Calculated properties

## Cd4Sb3As (space group Pc)
r2SCAN+rVV10 results
shear modulus: 22 GPa
Young's modulus: 59 GPa